Simulation summary

CuRh2Al (No. 225) by HSE06 (remark: without LO-TO splitting) → top zone-centre optical mode 301 cm-1
BAl4Sb5 (No. 8) by r2SCAN → effective mass of electrons 0.28 m_e
ScTiZr6Cu4 (No. 107), +2.4% (001) biaxial strain by LDA → near-Fermi-level density of states (DOS, window half-width ≈ 0.4 eV) 0.807 states/eV per atom
ordered W0.5Mo0.5O2 (No. 160) by GW (G₀W₀@HSE06) → calculated electronic band gap 1.16 eV
ordered GaSe0.75S0.25 (No. 186) by SevenNet-0+D3(BJ) (machine-learned potential) → formation energy per atom -0.61 eV atom⁻¹
CeNI (No. 129) by rVV10 (remark: without LO-TO splitting) → top zone-centre optical mode 510 cm-1
Mg3Ga (No. 221) by PET-OMat-S (machine-learned potential) → volume per atom 20.5 Å³/atom
PdPtH6 (R-3) by PBEsol → lowest optical phonon frequency at Γ (imaginary shown as negative) 103.4 cm-1